Calculated properties

- Ni_4 on clean distorted-cubic TaN(100), lowest heaped or upright form: DFT (PBEsol) (remark: the heaped form may be barely stable, or a saddle; a soft, vacancy-free slab, unlike the real crystal) minimum Ni–Ni distance within the cluster 2.25 Å, closest contact with a surface N atom 1.91 Å, Bader net charge on the supported cluster (positive = electron-deficient) -0.32 e, total Hirshfeld spin moment of the cluster 0.0 μB, binding energy of the cluster to the surface, relative to the free cluster in the same frozen geometry (positive if bound) 8.22 eV
- a 2-atom Ni cluster on Si(111), with one CH3 on each top Si atom, lowest heaped or upright form: r2SCAN+rVV10 (remark: may include a change of the surface itself; an atom lies within the surface) minimum Ni–Ni distance within the cluster 2.48 Å, closest contact with a surface H atom 1.79 Å, total Hirshfeld spin moment of the cluster 0.0 μB, binding energy of the cluster to the surface, relative to the free cluster in the same frozen geometry (positive if bound) 4.85 eV
- Ni_n (n = 2) on O-precovered Ru(0001) (¼ ML O in hcp hollows, 2×2 periodicity), lowest flat-lying form: r2SCAN+rVV10 (remark: the slab's magnetism may be an artefact) minimum Ni–Ni distance within the cluster 2.29 Å, closest contact with a surface O atom 1.95 Å, Bader net charge on the supported cluster (positive = electron-deficient) 0.55 e, total Hirshfeld spin moment of the cluster 1.8 μB, binding energy of the cluster to the surface, relative to the free cluster in the same frozen geometry (positive if bound) 5.52 eV
- Ni_6 on low-temperature (α) cristobalite SiO$_{2}$(101), 4.9 F·nm⁻², lowest heaped or upright form: r2SCAN+rVV10 minimum Ni–Ni distance within the cluster 2.27 Å, closest contact with a surface O atom 2.10 Å, Bader net charge on the supported cluster (positive = electron-deficient) 0.74 e, total Hirshfeld spin moment of the cluster 5.8 μB, binding energy of the cluster to the surface, relative to the free cluster in the same frozen geometry (positive if bound) 1.34 eV
- a 6-atom Ni cluster on Co(0001), lowest heaped or upright form: RPBE minimum Ni–Ni distance within the cluster 2.30 Å, closest contact with a surface Co atom 2.34 Å, Bader net charge on the supported cluster (positive = electron-deficient) -0.20 e, total Hirshfeld spin moment of the cluster 5.0 μB, binding energy of the cluster to the surface, relative to the free cluster in the same frozen geometry (positive if bound) 9.07 eV
- Ni_6 cluster on 1L-MoSe$_{2}$, lowest heaped or upright form: r2SCAN+rVV10 minimum Ni–Ni distance within the cluster 2.34 Å, closest contact with a surface Se atom 2.25 Å, Bader net charge on the supported cluster (positive = electron-deficient) 0.57 e, total Hirshfeld spin moment of the cluster 5.7 μB, binding energy of the cluster to the surface, relative to the free cluster in the same frozen geometry (positive if bound) 5.37 eV
- Ni_2 cluster on 1L-WSe$_{2}$, lowest flat-lying form: r2SCAN+rVV10 (remark: an atom lies within the surface; the flat form isn't level) minimum Ni–Ni distance within the cluster 2.41 Å, closest contact with a surface Se atom 2.21 Å, Bader net charge on the supported cluster (positive = electron-deficient) 0.02 e, total Hirshfeld spin moment of the cluster 0.0 μB, binding energy of the cluster to the surface, relative to the free cluster in the same frozen geometry (positive if bound) 3.41 eV
- 2-atom Ni cluster on the bare GaN(10$\bar{1}$0) surface, lowest flat-lying form: r2SCAN+rVV10 minimum Ni–Ni distance within the cluster 2.29 Å, closest contact with a surface N atom 1.91 Å, Bader net charge on the supported cluster (positive = electron-deficient) 0.36 e, total Hirshfeld spin moment of the cluster 2.2 μB, binding energy of the cluster to the surface, relative to the free cluster in the same frozen geometry (positive if bound) 4.96 eV